First-principles data

In2 Pt3 (P6<sub>3</sub>/mmc), Sb substitutional on In (site 3 of 3), substituted fraction x = 1/16; r²SCAN; energy of substitution: 0.7 eV